When NiIr2Si6 (P-3m1, trigonal) (in the Co2NiSi6 lattice) is calculated with rSCAN, the DOS within ~0.2 eV of E_F is 0.183 states/eV per atom. When Zn3AuPd2 (P4/mmm, tetragonal) is calculated with revTPSS, the DOS within ~0.2 eV of E_F is 0.298 states/eV per atom. We ran LAK on TiZrCSe (P-6m2, hexagonal) and found that its DOS within ~0.2 eV of E_F is 0.253 states/eV per atom. When rutile MoO2 (P42/mnm) is calculated with SCAN+rVV10, the DOS within ~0.2 eV of E_F is 0.196 states/eV per atom, the spin polarisation near the Fermi level is 100 % and the maximum spin magnetic moment on a single atom is 1.851 Bohr magnetons.